DFT results

Sc4Mg3Au [#123] by r2SCAN → Im ε_inter at ħω = 0.5 eV 42, Im ε_inter at ħω = 0.75 eV 31, Im ε_inter at ħω = 1 eV 20, Im ε_inter at ħω = 1.25 eV 18, Im ε_inter at ħω = 1.5 eV 19, Im ε_inter at ħω = 2 eV 16
Ca8MgCu2 [#12] by r2SCAN → volume-normalised absorption cross-section of a small spherical particle in water over 400–700 nm 60 μm²/μm³, volume-normalised absorption cross-section of a small spherical particle in water over 700–1350 nm 5.1 μm²/μm³
CsCl-type LaCd by r2SCAN → dip position in the reflection spectrum 670 nm, reflectivity at the dip 57 %
FePdGa2 [P4/mmm] by r2SCAN → elastic stiffness constant C11 197 GPa, elastic stiffness constant C12 106 GPa, elastic stiffness constant C13 111 GPa, elastic stiffness constant C33 198 GPa, elastic stiffness constant C44 73.1 GPa, elastic stiffness constant C66 84.5 GPa